Computed values

Calculations on the loss of one H atom from adsorbed AlH3 to the Mo(110) surface, leaving AlH2* and H* with rev-vdW-DF2 yield a Al-H distance in the transition state (breaking bond) of 1.82 Å, a magnitude of the transition state's imaginary frequency (rigid slab) of 363 cm-1, a net Bader charge on the adsorbate in the transition state of -0.21 e and a zero-point correction to the forward barrier of -0.06 eV.

With BEEF-vdW on rescaled rev-vdW-DF2 geometries, we obtain for F in place of one Rh atom 0.2 Å below the Al/Rh-terminated RhAl(110) surface (F relaxes off the site) (remark: the same calculation in rev-vdW-DF2 missed its lab check on pure metals) a substitution energy (F taken from gaseous HF minus ½ H2, Rh returned to solid Rh) of 0.51 eV and a segregation energy (from the like site 4.3 Å deep, negative if this site is favored) of -2.72 eV.

Calculations on individual W atom on free-standing graphene with a pore-6 defect (six atoms of one ring removed) and 6 N substitutionals on the rim sites (landing site, 66 atoms in the sheet supercell) with r²SCAN+rVV10 yield a work function (on the atom's side) of 4.04 eV.

With HSE06, we obtain for Cu on Si's site in diamond cubic Si (space group Fd-3m) (charge +1, spin 1, about C3v symmetry, nucleus: Cu with 4 Si at 2.35 to 2.42 Å, part of the defect and with the most spin) (remark: transition-metal guests' couplings missed their lab check; the ground state is unsure; the orbital term is left out, and may be large) an axial ⁶³Cu hyperfine coupling b (A∥ = a + 2b) of -31.4 MHz.

Calculations on one Na atom on unsupported monolayer h-BN with a four-atom pore (one N and its three neighbours missing) (landing site, 68 atoms in the sheet supercell) with HSE06+rVV10 on r²SCAN+rVV10 geometries yield a highest filled level relative to the vacuum (on the atom's side) of -6.39 eV and a lowest empty level relative to the vacuum (on the atom's side) of -4.87 eV.

With optB88-vdW//rev-vdW-DF2, we obtain for an adlayer of CHC on W(110) (1.14 nm² cell) a mean formation energy per adsorbate (0.9 per nm², against CH4(g) and H2(g)) of 0.81 eV, a mean formation energy per adsorbate (1.8 per nm², against CH4(g) and H2(g)) of 0.79 eV, a mean formation energy per adsorbate (2.6 per nm², against CH4(g) and H2(g)) of 0.75 eV, a mean formation energy per adsorbate (3.5 per nm², against CH4(g) and H2(g)) of 0.75 eV, a mean formation energy per adsorbate (4.4 per nm², against CH4(g) and H2(g)) of 0.91 eV and a mean formation energy per adsorbate (5.3 per nm², against CH4(g) and H2(g)) of 1.03 eV.

Calculations on an unsupported (001) nanosheet comprising 8 cationic layers of orthorhombic Pca21-HfO2 (spontaneous polarization along c, positive termination takes up 1 OH⁻ and negative termination 1 H⁺, both per 26 Å²) with r²SCAN+rVV10 (remark: not checked against measurements; rough, as the bare film leaves this phase) yield an energy change from the bare film (per pair of charges put on the faces, taking up H2O, negative if favorable) of -0.908 eV.

With r²SCAN-D4/SMD//B3LYP-D4, we obtain for the aqueous cleavage of the Si-O bond of Si(OSiH3)(OH)2-OSiH3 (a cluster model of SiO2) by two HF (3 further explicit waters, etchant at 1 mol/L, its parts already together, associative path) (remark: this method missed its lab check) a Gibbs energy barrier at 25 °C (largest rise from the reactants or any minimum reached first) of 55.5 kJ/mol and a log10 of the Eyring rate per bond in s⁻¹ (25 °C, 1 mol/L of preassociated etchant) of 3.1.

With PBEsol ΔSCF on r²SCAN+rVV10 geometries, we obtain for a C atom (in C5H5; bonded to H and 2 C; one of 3 alike) of the adsorbed product of the step RuCp2 → Ru(C5H5)* + C5H5* on bare TiN (100) substrate (adsorption density 0.86 nm⁻²) (remark: not checked against measurements; the product may have lower forms) a core-level C 1s binding-energy shift (relative to C bonded to H, 2 C and Ru in gaseous RuCp2, after adding the adsorbate-free surface's work function) of -2.83 eV.

Calculations on rutile TiO2 with 1 In for Ti and 1 V for Ti in 8 formula units (lowest arrangement found, stress-free, space group P1, the ideal rutile cell's axes a ≤ b) with LDA (remark: not checked against measurements; undoped rutile TiO2 comes out much too soft; includes local shifts around the defects) yield a mean polar displacement of Ti along a of 0.007 Å, a mean polar displacement of Ti along b of 0.035 Å and a mean polar displacement of Ti along c of 0.017 Å.

Calculations on Si-H bond cleavage in Si(GeH3)(SiH3)2-H (SiGe cluster model) by aqueous OH⁻ (3 additional explicit water molecules, 1 M etchant, associative mechanism) with LC-ωPBE-D3(BJ)/SMD//B3LYP-D4 (remark: this method missed its lab check) yield a Gibbs energy barrier at 25 °C (largest rise from the reactants or any minimum reached first) of 87.6 kJ/mol and a log10 of the Eyring rate per bond in s⁻¹ (25 °C, 1 mol/L of etchant) of -2.6.

With r²SCAN+rVV10, we obtain for an unsupported (001) nanosheet comprising 6 cationic layers of orthorhombic Pca21-Hf0.5Zr0.5O2 (polar axis c, Hf and Zr in alternate planes, at -1.5% biaxial strain, with 1 × (OH⁻ added on the positive face and H⁺ added on the negative face) per 26 Å² cell) (remark: not checked against measurements) a mean bond length of O bound to 2 cations (at the polarization's positive face) of 1.99 Å, a mean Bader charge of O bound to 2 cations (at the polarization's positive face) of -1.29 e, a mean bond length of O bound to 4 cations (at the polarization's positive face) of 2.19 Å, a mean Bader charge of O bound to 4 cations (at the polarization's positive face) of -1.36 e, a mean bond length of OH bound to 2 cations (at the polarization's positive face) of 2.22 Å and a mean Bader charge of OH bound to 2 cations (at the polarization's positive face) of -0.70 e.